DFT results

At the WC level, the lead germanide PbGe5 (space group C2/m, No. 12) shows a density of states within about 0.4 eV of the Fermi level of 0.189 states/eV per atom. At the PBEsol level, Cs4ZrGeCl12 (space group R-3m, No. 166) (remark: without LO-TO splitting) shows a top optical phonon of 332 cm-1.